DFT results

r2SCAN predicts that an In atom (bonded to 5 O and 1 H; to 5 O without the defect; 2.16 Å from the defect) at interstitial H (charge -1; as H on metal; nearest metals In at 1.9 Å, Zn at 2.0 Å, In at 2.2 Å, In at 3.0 Å and In at 3.4 Å) in amorphous InZnO_x (In/Zn = 1/1) (remark: not checked against measurements; a learned potential made the glass; usually not the lowest form at this charge; includes a lasting rearrangement of the glass; without the cell's charged background, about 0.2 eV higher per unit of positive charge; with the core hole its sign may differ) has an initial-state In 1s binding-energy shift (relative to its element's mean in the defect-free film) of 0.11 eV and an initial-state In 1s binding-energy shift (relative to the same atom without the defect) of -0.03 eV.
r2SCAN predicts that an In atom (with a share of the trapped electrons; neighbours O at 2.16, 2.20, 2.21 and 2.22 Å; nearest metal In at 2.88 Å; 1.73 Å from the defect) at an O vacancy (charge 0; the missing O was bonded to 3 In; nearest metals In at 1.6 Å, In at 1.7 Å, In at 2.0 Å and In at 3.8 Å) in amorphous InZnO_x (In/Zn = 5/1) (remark: not checked against measurements; a learned potential made the glass; with the core hole its sign may differ) has an initial-state In 1s binding-energy shift (relative to its element's mean in the defect-free film) of 0.93 eV and an initial-state In 1s binding-energy shift (relative to the same atom without the defect) of 0.62 eV.
r2SCAN gives an In atom (bonded to 5 O; 2.67 Å from the defect) at interstitial H (charge +1; as a hydroxyl; nearest metals In at 2.3 Å, In at 2.6 Å, In at 2.7 Å, In at 2.7 Å and Ga at 3.0 Å) in amorphous In-Ga oxide (In:Ga = 2:1) (remark: not checked against measurements; a learned potential made the glass; without the cell's charged background, about 0.2 eV higher per unit of positive charge; with the core hole its sign may differ) an initial-state In 1s binding-energy shift (relative to its element's mean in the defect-free film) of 0.33 eV and an initial-state In 1s binding-energy shift (relative to the same atom without the defect) of 0.12 eV.
r2SCAN gives an In atom (bonded to 5 O; 3.97 Å from the defect) at interstitial H (charge +1; as a hydroxyl; nearest metals Zn at 2.4 Å, In at 2.5 Å, In at 2.6 Å, In at 2.7 Å and In at 3.0 Å) in amorphous oxide with a metal composition of In:Ga:Zn = 5:1:6 (remark: not checked against measurements; a learned potential made the glass; the structure isn't a minimum in HSE06; without the cell's charged background, about 0.2 eV higher per unit of positive charge; with the core hole its sign may differ) an initial-state In 1s binding-energy shift (relative to its element's mean in the defect-free film) of 0.30 eV and an initial-state In 1s binding-energy shift (relative to the same atom without the defect) of -0.12 eV.